{"compound": "iridium aluminum silicide Ir₁₉Al₁₇Si₂₅", "space_group": "Cm, No. 8", "method": "r²SCAN", "modulus of elasticity in shear [GPa]": 68, "Young's modulus [GPa]": 181}
{"compound": "yttrium osmium silicide Y₂Os₃Si₅", "space_group": "Pnnm, No. 58", "method": "r²SCAN", "modulus of elasticity in shear [GPa]": 104, "Young's modulus [GPa]": 261}
{"compound": "Y₃AsSe₃", "space_group": "I4₁32, No. 214", "method": "r²SCAN", "modulus of elasticity in shear [GPa]": 34, "Young's modulus [GPa]": 85}
{"compound": "intermetallic MgPdIn", "space_group": "F-43m, No. 216", "method": "r²SCAN", "modulus of elasticity in shear [GPa]": 18, "Young's modulus [GPa]": 51}
{"compound": "intermetallic Sc₂CoAl₃", "space_group": "P6₃/mmc, No. 194", "method": "r²SCAN", "modulus of elasticity in shear [GPa]": 87, "Young's modulus [GPa]": 207}
{"compound": "hafnium molybdenum carbide HfMoC₂", "space_group": "R3m, No. 160", "method": "r²SCAN", "modulus of elasticity in shear [GPa]": 200, "Young's modulus [GPa]": 490}
{"compound": "intermetallic TaPd₂Cu", "space_group": "I4/mmm, No. 139", "method": "r²SCAN", "modulus of elasticity in shear [GPa]": 71, "Young's modulus [GPa]": 192}
{"compound": "Ba2ZnNiO5", "space_group": "Pmc21", "method": "r2SCAN+U", "modulus of elasticity in shear [GPa]": 47, "Young's modulus [GPa]": 119}
{"compound": "lutetium hafnium nitride Lu₃Hf₂N₄", "space_group": "C2/m, No. 12", "method": "r²SCAN", "modulus of elasticity in shear [GPa]": 128, "Young's modulus [GPa]": 311}
{"compound": "LaBi₂O₄I", "space_group": "P4/mmm, No. 123", "method": "r2SCAN+rVV10", "modulus of elasticity in shear [GPa]": 39, "Young's modulus [GPa]": 98}
{"compound": "MgHg₁₀TcTe₄S₈", "space_group": "P1, No. 1", "method": "r2SCAN+rVV10", "modulus of elasticity in shear [GPa]": 12, "Young's modulus [GPa]": 34}
{"compound": "Ti₁₅TeO₃₂", "space_group": "P1, No. 1", "method": "r²SCAN", "modulus of elasticity in shear [GPa]": 93, "Young's modulus [GPa]": 239}
{"compound": "BaLaH2OI", "space_group": "P4/nmm", "method": "r2SCAN+rVV10", "modulus of elasticity in shear [GPa]": 23, "Young's modulus [GPa]": 57}
{"compound": "BaAg₂GeS₄", "space_group": "P3₁21, No. 152", "method": "r2SCAN+rVV10", "modulus of elasticity in shear [GPa]": 18, "Young's modulus [GPa]": 49}
{"compound": "KLiAgSbSeS₃", "space_group": "P1, No. 1", "method": "r2SCAN+rVV10", "modulus of elasticity in shear [GPa]": 13, "Young's modulus [GPa]": 35}
{"compound": "vanadium oxide V₁₂O₁₉", "space_group": "P-1, No. 2", "method": "r²SCAN", "modulus of elasticity in shear [GPa]": 87, "Young's modulus [GPa]": 225}
{"compound": "In₃AsP₂", "space_group": "Cc, No. 9", "method": "r2SCAN+rVV10", "modulus of elasticity in shear [GPa]": 32, "Young's modulus [GPa]": 83}
{"compound": "Mo₆Ni₃GeN₂", "space_group": "C2, No. 5", "method": "r²SCAN", "modulus of elasticity in shear [GPa]": 115, "Young's modulus [GPa]": 302}
{"compound": "nickel platinum nitride Ni₃PtN", "space_group": "Pm-3m, No. 221", "method": "r²SCAN", "modulus of elasticity in shear [GPa]": 81, "Young's modulus [GPa]": 219}
{"compound": "cesium cadmium antimonide CsCdSb", "space_group": "P4/nmm, No. 129", "method": "r2SCAN+rVV10", "modulus of elasticity in shear [GPa]": 10, "Young's modulus [GPa]": 26}
{"compound": "molybdenum ruthenium boride Mo₂RuB₂", "space_group": "P4/mbm, No. 127", "method": "DFT-LDA", "modulus of elasticity in shear [GPa]": 142, "Young's modulus [GPa]": 375}
{"compound": "GeSi3", "space_group": "R-3m", "method": "r²SCAN", "modulus of elasticity in shear [GPa]": 66, "Young's modulus [GPa]": 159}
{"compound": "zinc scandium aluminum oxide Zn₂ScAlO₅", "space_group": "P6₃/mmc, No. 194", "method": "r²SCAN", "modulus of elasticity in shear [GPa]": 65, "Young's modulus [GPa]": 174}
{"compound": "NaGeN", "space_group": "P63mc", "method": "r2SCAN+rVV10", "modulus of elasticity in shear [GPa]": 41, "Young's modulus [GPa]": 104}